Simulation summary

Crystal & Space group & Case & Functional & Result & lab value \\
\hline
Zr$_{2}$PtCu & - & thin (110)-oriented layer, thickness t ≈ 9 Å & DFT (PBEsol) & lattice constant a 4.682 Å; lattice constant b 6.379 Å; mean distance to the nearest neighbour 2.705 Å; height between the outermost atoms 7.233 Å & - \\
Hf$_{2}$NP & R$\bar{3}$m & - & DFT (PBE) & lattice constant a 3.408 Å; lattice constant c 17.54 Å; density 11.35 g/cm³; mean distance to the nearest neighbour 2.379 Å; shortest distance between two atoms 2.297 Å & - \\
TiNbO4 & I-4m2 & - & DFT (PBE) & lattice constant a 3.925 Å; lattice constant c 9.784 Å; density 4.511 g/cm³; mean distance to the nearest neighbour 2.006 Å; shortest distance between two atoms 2.005 Å & - \\
In$_{3}$AlGaN$_{2}$Sb$_{3}$ & Cm & - & DFT (PBE) & lattice constant a 21.19 Å; lattice constant b 4.003 Å; lattice constant c 5.854 Å; density 5.802 g/cm³; mean distance to the nearest neighbour 2.282 Å; β of the conventional cell 105.8 ° & - \\
calcite-type GaBO$_{3}$ & - & Si incorporated on the Ga sublattice, substitution level 1/8 & DFT (r2SCAN) & lattice constant a 4.567 Å; lattice constant c 14.30 Å; mean distance from the doped site to its 6 nearest neighbours 1.826 Å; change in volume per atom 0.495 % & - \\
rhodochrosite (MnCO3) & - & - & DFT (r2SCAN) & lattice constant a 4.767 Å; lattice constant c 15.55 Å & a = 4.74 Å (rhodochrosite) \\
K$_{6}$Cl$_{5}$Br & C2/m & - & DFT (PBEsol) & lattice constant a 23.14 Å; lattice constant b 4.453 Å; lattice constant c 7.718 Å; β of the conventional cell 109.5 ° & - \\
TaTiC$_{2}$ & P4/mmm & - & DFT (PBEsol) & lattice constant a 3.101 Å; lattice constant c 4.360 Å; density 10.01 g/cm³; mean distance to the nearest neighbour 2.180 Å; shortest distance between two atoms 2.180 Å & - \\